DFT results

CHf (Fm-3m, cubic), hafnium diffusion via vacancies, diffusion of the material's own atoms by PBEsol on r²SCAN geometries (remark: not checked against measurements; a lower path may be missing; activation energies built on it missed their lab check) -> migration energy for three-dimensional diffusion 4.83 eV
diffusion of the pair of substitutional S and a vacancy on Al sites in bulk CsCl-type RhAl by r2SCAN (remark: not checked against measurements) -> activation energy for migration 2.12 eV
CW$_{2}$ (P-31m, trigonal), interstitial germanium diffusion by PBEsol on r²SCAN geometries (remark: not checked against measurements) -> migration barrier within the (001) plane 0.94 eV, migration energy for three-dimensional diffusion 2.54 eV, transition-state solution energy of Ge, highest saddle, vs. elemental bulk Ge 5.92 eV
B$_{2}$Zr (P6/mmm, hexagonal), interstitial tantalum diffusion by r2SCAN (remark: not checked against measurements) -> migration barrier within the (001) plane 1.88 eV, upper limit on the migration energy for diffusion in all three dimensions 2.35 eV
sphalerite (SZn), diffusion of zinc-site tin via zinc vacancies, path: the lowest for long-range travel, charge 0 by r2SCAN (remark: not checked against measurements) -> migration energy barrier 1.34 eV
RuAl (Pm-3m), Hf migration by the vacancy mechanism, on Al's site, paired with a vacancy of Al by PBEsol on r²SCAN geometries (remark: not checked against measurements; a structure wasn't relaxed in its final electronic state; activation energies built on it missed their lab check) -> migration energy for three-dimensional diffusion 3.43 eV, E$_{saddle}$,max (solute hops) − E$_{min}$ (solute–vacancy pair) 3.43 eV
Al$_{3}$Ru$_{2}$ (I4/mmm, tetragonal), tantalum diffusing by the vacancy mechanism, substitutional on the Al site, paired with V_Al by PBEsol on r²SCAN geometries (remark: not checked against measurements; a lower, disordered structure isn't counted; activation energies built on it missed their lab check) -> migration barrier within the (001) plane 1.42 eV, upper limit on the migration energy for diffusion in all three dimensions 4.00 eV, E$_{saddle}$,max (solute hops) − E$_{min}$ (solute–vacancy pair) 1.42 eV
RuTi (Pm-3m, cubic), zinc diffusing by the vacancy mechanism, substitutional on the Ru site, paired with V_Ru by PBEsol on r²SCAN geometries (remark: not checked against measurements; an upper bound; activation energies built on it missed their lab check) -> migration energy for three-dimensional diffusion 4.07 eV, E$_{saddle}$,max (solute hops) − E$_{min}$ (solute–vacancy pair) 3.36 eV
diffusion of the interstitial C along the coincidence interface of Si-terminated CoSi2(111) with N-terminated WC-type TaN(0001), 7:12 coincidence cell, rotation angle 10.9°, TaN strained by -2.2% and -2.2% by RPBE (remark: the same calculation in r2SCAN missed its lab check; an idealized interface; a lower structure may exist; the clean interface may be only metastable) -> activation energy for migration along [-101] 2.92 eV, activation energy for migration along [1-21] 2.92 eV
MoN (Pnma, orthorhombic), interstitial beryllium diffusion, axes b < c < a by r2SCAN (remark: not checked against measurements; the perfect host can distort, which makes this less sure) -> migration barrier within the (100) plane 3.38 eV, upper limit on the migration energy for diffusion in all three dimensions 3.47 eV, transition-state solution energy of Be, highest saddle, vs. elemental bulk Be 5.39 eV
Al$_{3}$Ni$_{2}$ (P-3m1, trigonal), gold diffusing by the vacancy mechanism, substitutional on the Ni site, paired with V_Ni by r2SCAN (remark: not checked against measurements; the whole cell distorts, so it may depend on the cell's size; an upper bound; activation energies built on it missed their lab check) -> E$_{m}$ along [001] 2.93 eV, upper limit on the migration energy for diffusion in all three dimensions 3.00 eV, E$_{saddle}$,max (solute hops) − E$_{min}$ (solute–vacancy pair) 2.55 eV
PtAl2 (Fm-3m), Mg migration by the vacancy mechanism, on Al's site, paired with a vacancy of Al by PBEsol on r²SCAN geometries (remark: not checked against measurements; activation energies built on it missed their lab check) -> migration energy for three-dimensional diffusion 0.91 eV, E$_{saddle}$,max (solute hops) − E$_{min}$ (solute–vacancy pair) 0.40 eV